| compound | case | theory | remark | electronic energy of the product complex relative to the isolated reactants [kJ mol⁻¹] |
|---|---|---|---|---|
| cleavage of the Ga–Sb bond by HF in water for the Ga(OH)2(H2O)-SbH2 cluster model of GaSb | 3 additional explicit water molecules, 1 M etchant, pathway in which the metal first binds the incoming group | ωB97M-V/SMD//B3LYP-D4 | this method missed its lab check; includes the metal's uptake of water; the metal may hold too few waters | -52.8 |